{"formula": "WTiMo2S8", "sg": "Pmm2", "xc": "optB88-vdW", "density of states within about 0.4 eV of the Fermi level [states/eV per atom]": 0.306}
{"formula": "WCr3O8", "sg": "Pm", "xc": "r2SCAN+rVV10", "density of states within about 0.4 eV of the Fermi level [states/eV per atom]": 0.278, "spin polarisation near the Fermi level [%]": 75.11, "largest spin moment on one atom [μB]": 2.233}
{"formula": "Mo12Pt2AgAl", "sg": "P2/m", "case": "-3% (010) biaxial strain, out-of-plane dimension fixed", "xc": "PBE", "density of states within about 0.4 eV of the Fermi level [states/eV per atom]": 0.768, "energy relative to the unstrained cell [meV/atom]": 57.75, "mean in-plane stress, positive in tension [GPa]": -20.91}
{"formula": "V5B2Si", "sg": "I4/mcm", "case": "+2% uniaxial strain along [110], other dimensions held", "xc": "PBE", "density of states within about 0.4 eV of the Fermi level [states/eV per atom]": 0.471, "energy relative to the unstrained cell [meV/atom]": 6.092, "uniaxial stress, positive in tension [GPa]": 8.450}
{"formula": "Pd2NiCd", "sg": "Pmm2", "case": "NM calculation", "xc": "PBE", "remark": "doubtful", "density of states within about 0.4 eV of the Fermi level [states/eV per atom]": 0.947}
{"formula": "NiAsO3", "sg": "R3c", "xc": "MS2", "remark": "not the ground state", "density of states within about 0.4 eV of the Fermi level [states/eV per atom]": 0.211, "spin polarisation near the Fermi level [%]": 6.00, "largest spin moment on one atom [μB]": 1.669}
{"formula": "Sc2NbO5", "sg": "Cmc21", "xc": "PBE", "density of states within about 0.4 eV of the Fermi level [states/eV per atom]": 0.436}
{"formula": "ordered Ge0.5Si4.5C2", "sg": "Cm", "case": "+1.5% isotropic strain within the (100) plane", "xc": "PBEsol", "density of states within about 0.4 eV of the Fermi level [states/eV per atom]": 0.129, "energy relative to the unstrained cell [meV/atom]": 5.546, "mean in-plane stress, positive in tension [GPa]": 4.191}
{"formula": "SrScCu10", "sg": "P6/mmm", "xc": "r2SCAN", "density of states within about 0.4 eV of the Fermi level [states/eV per atom]": 0.466}
{"formula": "Ta5Hf3C8", "sg": "R-3m", "xc": "r2SCAN", "density of states within about 0.4 eV of the Fermi level [states/eV per atom]": 0.253}
{"formula": "ordered Ta0.5Nb0.5O2", "sg": "P21/c", "case": "-1.5% strain applied along the [100] axis", "xc": "PBEsol", "density of states within about 0.4 eV of the Fermi level [states/eV per atom]": 0.436, "energy relative to the unstrained cell [meV/atom]": 1.534, "uniaxial stress, positive in tension [GPa]": -2.533}
{"formula": "K3Ta2NbSe9", "sg": "P4/mmm", "xc": "PBEsol", "density of states within about 0.4 eV of the Fermi level [states/eV per atom]": 0.410}